Computed values

rev-vdW-DF2 run on the reaction CoH(PF3)* → Co(PF3)* + H* on Si-terminated CoSi2(111) finished: Co-H bond length in the transition state (breaking bond) = 2.18 Å, magnitude of the TS imaginary frequency with the slab atoms held fixed = 595 cm^-1, net Bader charge of the adsorbate at the transition state = -0.39 e, ZPE correction to Ea,fwd = -0.04 eV
DFT (r2SCAN) run on zinc-blende SiGe (F-43m), vacancy of Ge next to a vacancy of Si, an ordered alloy, in its lowest form at each charge (remark: the spin is unsure; not checked against measurements) finished: relaxation volume in charge state -2 with the Fermi level at the valence band maximum = -27.0 Å3, Ω_rel for q = -2 with EF at the conduction-band minimum = -21.4 Å3, linear strain dependence of the formation energy under in-plane biaxial tension on (001), defect charge -2, Fermi level pinned at the valence band edge = 185 meV/%, rate of change of the formation energy with uniaxial-stress tensile strain along [110], q = -2, Fermi energy at the valence band edge, lowest value over orientations = 68 meV/%, maximum strain derivative of the defect formation energy over orientations, uniaxial tension along [110], charge state -2, Fermi level at the VBM = 111 meV/%
r2SCAN+rVV10 run on gaseous 4-methylamino-3-penten-2-one (Hacnac), C atom (bonded to 3 H and C; C-C 1.49 Å), isolated molecular species finished: internuclear distance of the carbon-hydrogen bond = 1.09 Å
HSE06 on r2SCAN geometries run on amorphous In-Ga-Zn oxide (In:Ga:Zn = 5:1:6), Zn atom (neighbours O at 1.90, 1.97, 2.00 and 2.17 Å; nearest metal Zn at 2.95 Å; 4.84 Å from the defect) at an O vacancy (charge +1; the missing O was bonded to 1 In, 1 Ga and 1 Zn; nearest metals Ga at 1.8 Å, Zn at 2.1 Å, In at 2.4 Å, Zn at 3.3 Å and Zn at 3.8 Å) (remark: not checked against measurements; a learned potential made the glass; it may ionize in a larger cell; the isotropic part lacks core polarization; this form is never the stable one in HSE06) finished: A_iso(⁶⁷Zn) = 17.5 MHz, principal ⁶⁷Zn HFCC (smallest in magnitude) = 16.5 MHz, ⁶⁷Zn hyperfine principal value (intermediate in magnitude) = 16.8 MHz, largest-magnitude principal component of the zinc-67 hyperfine interaction = 19.4 MHz
transition-state theory on r2SCAN+rVV10 run on clean Cu(111), reaction ethanedithiol → C2H5S2* + H* (by S-H scission; ethanedithiol = 1,2-ethanedithiol), 0.88 nm² surface unit cell, gas-phase pressure of 10 Pa (remark: this method missed its lab check on sticking probabilities) finished: Arrhenius parameter Ea for the rate constant from the adsorbed state at 250 °C = 0.21 eV, log10 of the frequency factor for reaction of the adsorbed molecule in s⁻¹ at 250 °C = 12.8, log10 of the forward rate constant from the adsorbed state (s⁻¹) at 250 °C = 10.8, common logarithm of the rate coefficient for the reverse process (per second) at 250 °C = 1.7, base-10 logarithm of the reactive sticking coefficient, 250 °C = 0.0
rev-vdW-DF2 run on the reaction Rh(Cp)* + H* → Rh* + CpH* on Si-terminated MnP-type RhSi(011) (axes b < a < c) (remark: this method puts whole depositions too far uphill) finished: reaction energy E_rxn, non-interacting separate adsorbates = 0.77 eV
RPBE on r2SCAN+rVV10 geometries run on a shorted capacitor of wurtzite Al0.67Sc0.33N (0001) between Al(111) electrodes, 8 cation planes thick, ordered alloy with zigzag chains of the rarer cation, fcc Al strained to fit the film, abrupt single-domain model, with 1/3 F added for each outermost cation at its top interface, polarized away from the top interface (remark: the same calculation in HSE06 missed its lab check; an electrode reconstructed) finished: n-type Schottky barrier with polarisation pointing away from the interface = 1.53 eV, electron injection barrier at the electrode to which the polarization points = 0.87 eV, p-type Schottky barrier with polarisation pointing away from the interface = 1.25 eV, Schottky barrier for holes ΦBp (P toward the contact) = 1.92 eV
optB86b-vdW run on a 6-layer stack of MoS2 in AbA BcB CaC AbA BcB CaC stacking, sites lettered from the bottom, anions in capitals (remark: not checked against measurements) finished: mean on-site electrostatic potential of layer 2 with respect to that of layer 1 (layers labeled from the bottom) = -50.2 mV, mean on-site electrostatic potential of layer 3 with respect to that of layer 2 (layers labeled from the bottom) = -59.3 mV, mean on-site electrostatic potential of layer 4 with respect to that of layer 3 (layers labeled from the bottom) = -59.4 mV, mean on-site electrostatic potential of layer 5 with respect to that of layer 4 (layers labeled from the bottom) = -59.5 mV, mean on-site electrostatic potential of layer 6 with respect to that of layer 5 (layers labeled from the bottom) = -66.5 mV